Ni7Pt5 (P2, no. 3) by r²SCAN => elastic modulus c46 -26.2 GPa